* alpha-lithium gallium oxide, under uniaxial strain of +2.4% in the [11-20] direction: PBE0@PBE calculated lowest direct bandgap 6.379 eV [measured: unstrained LiGaO2 (orthorhombic, Pna21): band gap 5.6 eV]